Ni3Cu2Ge (Cmmm, orthorhombic) by DFT (r2SCAN) -> ε″ (interband, 3 eV) 10, ε″ (interband, 5 eV) 8.0
VCrIrPt (Pmmm, orthorhombic) by DFT (r2SCAN) -> ε″ (interband, 3 eV) 28, ε″ (interband, 5 eV) 7.8
In4BiTe2 (C2/m, monoclinic) by r²SCAN+rVV10 -> ε″ (interband, 3 eV) 14, ε″ (interband, 5 eV) 6.4
BaCaAu4In2 (R-3m, rhombohedral) by DFT (r2SCAN) -> ε″ (interband, 0.5 eV) 69, ε″ (interband, 0.75 eV) 34, ε″ (interband, 1 eV) 22, ε″ (interband, 1.25 eV) 16, ε″ (interband, 1.5 eV) 17, ε″ (interband, 2 eV) 8.2
ordered RhSb0.5As0.5 (P21/m, monoclinic) by DFT (r2SCAN) -> ε″ (interband, 3 eV) 14, ε″ (interband, 5 eV) 14
Cu14AlSi (Amm2, orthorhombic) by DFT (r2SCAN) -> ε″ (interband, 0.5 eV) 94, ε″ (interband, 0.75 eV) 42, ε″ (interband, 1 eV) 39, ε″ (interband, 1.25 eV) 33, ε″ (interband, 1.5 eV) 23, ε″ (interband, 2 eV) 13
Sr2RhZn3 (Pmm2) by DFT (r2SCAN) -> ε″ (interband, 3 eV) 6.3, ε″ (interband, 5 eV) 2.5
La2PdIn (P4/mmm, tetragonal) by DFT (r2SCAN) -> ε″ (interband, 3 eV) 10, ε″ (interband, 5 eV) 8.2
Sb3O2S2 (C2/m) by r²SCAN+rVV10 -> ε″ (interband, 0.5 eV) 4.2, ε″ (interband, 0.75 eV) 3.7, ε″ (interband, 1 eV) 4.9, ε″ (interband, 1.25 eV) 4.8, ε″ (interband, 1.5 eV) 3.9, ε″ (interband, 2 eV) 4.1
NpAu2Si2 (I4/mmm, tetragonal) by DFT (r2SCAN) -> ε″ (interband, 3 eV) 15, ε″ (interband, 5 eV) 8.2
LaZn2As2 (P-3m1, trigonal) by DFT (r2SCAN) -> ε″ (interband, 3 eV) 14, ε″ (interband, 5 eV) 11
Pd12Zn3In (P4/mmm, tetragonal) by DFT (r2SCAN) -> ε″ (interband, 3 eV) 9.5, ε″ (interband, 5 eV) 5.3
MgTi2Pt3 (P4/mmm, tetragonal) by DFT (r2SCAN) -> ε″ (interband, 0.5 eV) 47, ε″ (interband, 0.75 eV) 40, ε″ (interband, 1 eV) 43, ε″ (interband, 1.25 eV) 41, ε″ (interband, 1.5 eV) 33, ε″ (interband, 2 eV) 21
PdAuGe2 (P-3m1, trigonal) by DFT (r2SCAN) -> ε″ (interband, 0.5 eV) 49, ε″ (interband, 0.75 eV) 44, ε″ (interband, 1 eV) 41, ε″ (interband, 1.25 eV) 44, ε″ (interband, 1.5 eV) 30, ε″ (interband, 2 eV) 20
Y8As3Se5 (R-3m, rhombohedral) by DFT (r2SCAN) -> ε″ (interband, 0.5 eV) 23, ε″ (interband, 0.75 eV) 10, ε″ (interband, 1 eV) 3.6, ε″ (interband, 1.25 eV) 1.8, ε″ (interband, 1.5 eV) 1.2, ε″ (interband, 2 eV) 0.99
Y4CuPSe2 (P2/m, monoclinic) by DFT (r2SCAN) -> ε″ (interband, 3 eV) 7.8, ε″ (interband, 5 eV) 7.0